{"formula": "interstitial H near the interface of amorphous HfO2 on monolayer WSe2", "case": "0.3 Å into the monolayer WSe2 from interface 1, bonded to 1 O at charge +1, bonded to 1 Hf at charge -1", "xc": "TASK", "remark": "one site in one model; shallow levels aren't counted; its depth differs with its charge", "stable charge with the Fermi level at the VBM of monolayer WSe2 [e]": 1, "stable charge with the Fermi level at the CBM of monolayer WSe2 [e]": -1}